Calculated properties

| Compound | Case | Method | Remark | Result |
|---|---|---|---|---|
| HF on amorphous Al₂O₃ (7.2 F per nm²) | not dissociated, surface concentration 0.90E14 cm-2 | ωB97M-V//r2SCAN+rVV10 | not checked against measurements; one small patch, and a learned potential made the glass; the surface is metastable, as it has a lower form; at best metastable, as a reacted form is lower in r2SCAN+rVV10; a bond of the surface opens | adsorption energy, defined as E(adsorbate/surface) − E(surface) − E(free adsorbate) -0.90 eV |
| SiH3(NiPr2) adsorbed on hydroxylated monoclinic HfO2(-111), with 2.3 terminal OH and 2.3 bridging OH per nm² | coverage 0.76 per nm², intact | ωB97M-V//r2SCAN+rVV10 | not checked against measurements | adsorption energy, defined as E(adsorbate/surface) − E(surface) − E(free adsorbate) -1.01 eV |
| adsorbed N₂ on Ir(211) | - | optB88-vdW//rev-vdW-DF2 | the same calculation in rev-vdW-DF2 missed its lab check | energy of adsorption (negative = exothermic) -0.95 eV; ΔE_f [NH₃(g)/H₂(g) reference] 0.59 eV |
| Mo(N(CH3)2)4 adsorbed on Mo(110) precovered with 11.4 Si per nm² | in-plane cell area 1.75 nm² | r2SCAN+rVV10//rev-vdW-DF2 | the same calculation in rev-vdW-DF2 missed its lab check on clean surfaces; includes a transfer of charge that depends on the cell, and is probably overstated | energy of adsorption (negative = exothermic) -1.72 eV |
| SiMe3(NMe2) adsorbed on α-cristobalite SiO2(101) with 4.9 F per nm² | not dissociated, surface concentration 0.61E14 cm-2 | ωB97M-V//r2SCAN+rVV10 | not checked against measurements | adsorption energy, defined as E(adsorbate/surface) − E(surface) − E(free adsorbate) -0.64 eV |
| bis(N,N'-diisopropylacetamidinato)manganese adsorbed on bare Cu(111) | not dissociated, surface concentration 0.67E14 cm-2 | rev-vdW-DF2 | the same calculation in r2SCAN+rVV10 missed its lab check; partly dissociated, with a bond stretched by over 18% | adsorption energy, defined as E(adsorbate/surface) − E(surface) − E(free adsorbate) -1.40 eV |
| Ge(100)-(2×1) with one Cl on each dimer atom and adsorbed Mo(CO)₆ | not dissociated, surface concentration 0.78E14 cm-2 | rev-vdW-DF2//r2SCAN+rVV10 | not checked against measurements | adsorption energy, defined as E(adsorbate/surface) − E(surface) − E(free adsorbate) -0.31 eV |
| Si(OEt)4 adsorbed on amorphous InGaZnO4 with 6.9 OH per nm² | not dissociated, surface concentration 0.86E14 cm-2 | rev-vdW-DF2//r2SCAN+rVV10 | not checked against measurements; partly dissociated, with a bond stretched by over 18%; one small patch, and a learned potential made the glass; the surface is metastable, as it has a lower form; a bond of the surface opens | adsorption energy, defined as E(adsorbate/surface) − E(surface) − E(free adsorbate) -1.41 eV |
| AlMe3 adsorbed on bare In₀.₅Ga₀.₅As(110) | not dissociated, surface concentration 0.69E14 cm-2 | HSE06-D3//r2SCAN+rVV10 | the same calculation in r2SCAN+rVV10 missed its lab check; the alloy is an ordered stand-in; counts from the monomer, though the vapour can be largely dimers | adsorption energy, defined as E(adsorbate/surface) − E(surface) − E(free adsorbate) -1.47 eV |
| Ti(N(CH3)2)2Cl2 adsorbed on Al-terminated γ-TiAl(110) | - | r2SCAN+rVV10//rev-vdW-DF2 | the same calculation in rev-vdW-DF2 missed its lab check; the slab's lower magnetic state isn't used | energy of adsorption (negative = exothermic) -2.51 eV; reaction energy of formation from solid titanium and the gases CH₄, NH₃, HCl and H₂ -2.19 eV |
| CH₃CH₂CH₂CH₃/C54-TiSi₂(131) (Si/Ti-terminated, axis convention a < b < c) | - | RPBE//rev-vdW-DF2 | the same calculation in rev-vdW-DF2 missed its lab check | energy of adsorption (negative = exothermic) 0.15 eV; ΔE_f [CH₄(g)/H₂(g) reference] 2.53 eV |
| SiI3N(CH3)2 adsorbed on Si-terminated tetragonal MoSi2(112) | - | rev-vdW-DF2 | this method missed its lab check | energy of adsorption (negative = exothermic) -1.19 eV; ΔE_f (references: CH₄(g), NH₃(g), SiH₄(g), HI(g), H₂(g)) -1.85 eV |
| H₂O adsorption on the pristine 2×1 diamond(100) surface with symmetric dimers | not dissociated, surface concentration 0.99E14 cm-2 | rev-vdW-DF2//r2SCAN+rVV10 | the same calculation in r2SCAN+rVV10 missed its lab check; at best metastable, as a reacted form is lower in r2SCAN+rVV10 | adsorption energy, defined as E(adsorbate/surface) − E(surface) − E(free adsorbate) -0.24 eV |
| HfCl₄ adsorbed on F-terminated Si(111), with one F on each top Si atom | not dissociated, surface concentration 0.87E14 cm-2 | CCSD(T)-corrected RPA+rSE//r2SCAN+rVV10 | not checked against measurements; an idealized termination; at best metastable, as a reacted form is lower in r2SCAN+rVV10 | adsorption energy, defined as E(adsorbate/surface) − E(surface) − E(free adsorbate) -0.34 eV |
| H2S adsorbed on fluorinated anatase TiO2(001), with 4.7 terminal F per nm² | not dissociated, surface concentration 0.78E14 cm-2 | rev-vdW-DF2//r2SCAN+rVV10 | not checked against measurements; the real surface's reconstruction is left out | adsorption energy, defined as E(adsorbate/surface) − E(surface) − E(free adsorbate) -0.51 eV |
| Sc(MeCp)3 adsorbed on Al/Sc-terminated Al3Sc(111) | - | optB88-vdW//rev-vdW-DF2 | the same calculation in rev-vdW-DF2 missed its lab check | energy of adsorption (negative = exothermic) -1.71 eV; E_form (ref. Sc(s), CH₄(g), H₂(g)) 14.28 eV |
| SiMe3Cl adsorbed on hydroxylated monoclinic ZrO2(-111), with 4.5 bridging OH per nm² | not dissociated, surface concentration 0.75E14 cm-2 | ωB97M-V//r2SCAN+rVV10 | not checked against measurements; at best metastable, as a reacted form is lower in r2SCAN+rVV10 | adsorption energy, defined as E(adsorbate/surface) − E(surface) − E(free adsorbate) -0.74 eV |
| Al(CH3)Cl2 adsorbed on Al/Ni-terminated NiAl(110) | - | r2SCAN+rVV10//rev-vdW-DF2 | the same calculation in rev-vdW-DF2 missed its lab check | energy of adsorption (negative = exothermic) -1.68 eV; E_form using solid Al and CH₄, HCl and H₂ gases as references -3.23 eV |
| trisilylamine adsorbed on a free monolayer of MoS2 | coverage 0.72 per nm², intact | r2SCAN+rVV10 | not checked against measurements | adsorption energy, defined as E(adsorbate/surface) − E(surface) − E(free adsorbate) -0.45 eV |
| adsorbed WCl₅ on β-Si₃N₄(0001) terminated with 6.0 F plus 6.0 NH per nm² | not dissociated, surface concentration 0.67E14 cm-2 | ωB97M-V//r2SCAN+rVV10 | not checked against measurements | adsorption energy, defined as E(adsorbate/surface) − E(surface) − E(free adsorbate) -0.72 eV |
| atomic Cl adsorbed on bare bixbyite In2O3(111) | areal density of adsorbates: 0.56 nm⁻² | HSE06-D3//r2SCAN+rVV10 | not checked against measurements | adsorption energy, defined as E(adsorbate/surface) − E(surface) − E(free adsorbate) -1.94 eV; E_ads (vs. ½ Cl₂) -0.63 eV |
| HfCl₄ on TiN(111) covered by a full layer of O at the positions the next N atoms would take | not dissociated, surface concentration 1.08E14 cm-2 | rev-vdW-DF2 | not checked against measurements; an idealized termination; at best metastable, as a reacted form is lower in r2SCAN+rVV10 | adsorption energy, defined as E(adsorbate/surface) − E(surface) − E(free adsorbate) -0.40 eV |
| Ru(acac)3 adsorbed on bare Ru(0001) | not dissociated, surface concentration 0.63E14 cm-2 | r2SCAN+rVV10 | this method missed its lab check; partly dissociated, with a bond stretched by over 18% | adsorption energy, defined as E(adsorbate/surface) − E(surface) − E(free adsorbate) -4.39 eV |
| Ru(tmm)(CO)3 adsorbed on Ru/Si-terminated CsCl-type RuSi(110) | tmm: trimethylenemethane | optB88-vdW//rev-vdW-DF2 | the same calculation in rev-vdW-DF2 missed its lab check | energy of adsorption (negative = exothermic) -0.56 eV; E_form using solid Ru and CH₄, H₂O and H₂ gases as references 9.38 eV |
| SiH3F adsorbed on Si-terminated MnP-type RhSi(011) (axes b < a < c) | - | RPBE//rev-vdW-DF2 | the same calculation in rev-vdW-DF2 missed its lab check; some starts fell apart, so it may be short-lived | energy of adsorption (negative = exothermic) -0.12 eV; formation energy relative to HF(g), SiH₄(g) and H₂(g) -1.10 eV |
| SiCl₄ adsorbed on W(110)-(2×1)-O with 0.5 ML O in threefold hollows | not dissociated, surface concentration 0.88E14 cm-2 | rev-vdW-DF2 | not checked against measurements; at best metastable, as a reacted form is lower in r2SCAN+rVV10 | adsorption energy, defined as E(adsorbate/surface) − E(surface) − E(free adsorbate) -0.42 eV |
| HCl(ads) on (Co,Si)-terminated CoSi(100) with Cl preadsorbed at 8.5 nm⁻² | in-plane cell area 1.17 nm² | RPBE//rev-vdW-DF2 | the same calculation in rev-vdW-DF2 missed its lab check on clean surfaces; the surface itself rearranges | energy of adsorption (negative = exothermic) 0.06 eV |
| SiH4 adsorbed on hydroxylated tetragonal SrTiO3(001), SrO-ended, with 3.3 OH that bridge two Sr and 3.3 lattice OH per nm² | coverage 0.83 per nm², intact | ωB97M-V//r2SCAN+rVV10 | not checked against measurements; the real surface's reconstruction is left out; the surface is metastable, as it has a lower form | adsorption energy, defined as E(adsorbate/surface) − E(surface) − E(free adsorbate) -1.21 eV |
| TMA on the clean Ta(110) surface | not dissociated, surface concentration 0.81E14 cm-2 | rev-vdW-DF2 | the same calculation in r2SCAN+rVV10 missed its lab check; counts from the monomer, though the vapour can be largely dimers; at best metastable, as a reacted form is lower in r2SCAN+rVV10 | adsorption energy, defined as E(adsorbate/surface) − E(surface) − E(free adsorbate) -1.73 eV |
| SiMe2(NMe2)2 adsorbed on AlN(0001), with NH2 on three in four of the top Al atoms and NH3 on the rest | not dissociated, surface concentration 1.00E14 cm-2 | HSE06-D3//r2SCAN+rVV10 | not checked against measurements; the slab has an unscreened polarization field | adsorption energy, defined as E(adsorbate/surface) − E(surface) − E(free adsorbate) -0.59 eV |
| TiCl4 adsorbed on a free monolayer of WSe2 | coverage 0.66 per nm², intact | HSE06-D3//r2SCAN+rVV10 | not checked against measurements | adsorption energy, defined as E(adsorbate/surface) − E(surface) − E(free adsorbate) -0.77 eV |
| Al(CH₃)Cl₂ on the Al-terminated (110) surface of Al₃Ta | - | rev-vdW-DF2 | this method missed its lab check | energy of adsorption (negative = exothermic) -2.01 eV; E_form using solid Al and CH₄, HCl and H₂ gases as references -3.54 eV |